| formula | space group | system | functional | remark | result |
|---|---|---|---|---|---|
| Ge(OH)₃-OSiH₃ + OH⁻ reaction (aqueous, Ge-O cleavage, SiGe oxide cluster model) | - | microsolvated by 6 extra waters, 1 mol/L etchant, associative route, not the most favorable path found | ωB97M-V/SMD//B3LYP-D4 | this method missed its lab check | Gibbs energy barrier at 25 °C (largest rise from the reactants or any minimum reached first) 32.8 kJ/mol |
| beta-Ga2O3 | C2/m | Li on Ga's site next to interstitial H, on the Ga site with 4 O neighbours at a mean 1.84 Å, net spin 2 μB at charge +1 and 1 μB at charge 0 | HSE06 hybrid DFT | the carrier changes its orbital on the way; from an extrapolated curve; such barriers missed their lab check, and real ones can be far lower | classical capture barrier from the configuration-coordinate curves (electron capture at charge +1) 0.60 eV |
| Ge(110) surface with each topmost Ge atom bonded to one H atom | - | etch step (*Ge)(*GeH)2GeH + HBr(g) → (*GeH)2GeHBr + *GeH (HBr breaking the Ge-Ge back bond), supercell cross-section 1.36 nm² | RPBE//r2SCAN+rVV10 | not checked against measurements | adsorption energy before reaction (negative if bound) 0.04 eV; reaction energy (from the separated reactants to the product) 0.15 eV |
| indium zinc oxide (amorphous, 5 In per 1 Zn) | - | In atom (bonded to 6 O; 3.50 Å from the defect) at an O vacancy (charge 0; the missing O was bonded to 4 In; nearest metals In at 1.9 Å, In at 2.3 Å, In at 2.5 Å, In at 2.7 Å and Zn at 3.1 Å) | r2SCAN meta-GGA | not checked against measurements; a learned potential made the glass; it may ionize in a larger cell; with the core hole its sign may differ | initial-state In 1s binding-energy shift (relative to its element's mean in the defect-free film) 0.63 eV; initial-state In 1s binding-energy shift (relative to the same atom without the defect) 0.06 eV |